At the r2SCAN+rVV10 level, Ge2Si (P42/ncm) shows a bulk modulus of 77 GPa.
At the r2SCAN meta-GGA level, HgSr2TeO6 (P21/c) shows a bulk modulus of 96 GPa.
At the r2SCAN+rVV10 level, AlBe2SbTe2 (Imm2) shows a bulk modulus of 58 GPa.
According to r2SCAN meta-GGA, CuPS (Pnma) has a bulk modulus of 89 GPa.
According to r2SCAN meta-GGA, GaHgO2 (P-1) has a bulk modulus of 85 GPa.
According to r2SCAN meta-GGA, Tl2Ta4O11 (C2221) has a bulk modulus of 189 GPa.
At the DFT-LDA level, Ti2GaGe (P4/mmm) shows a bulk modulus of 140 GPa.
At the r2SCAN meta-GGA level, ZnCs2GeSe4 (C2) shows a bulk modulus of 14 GPa.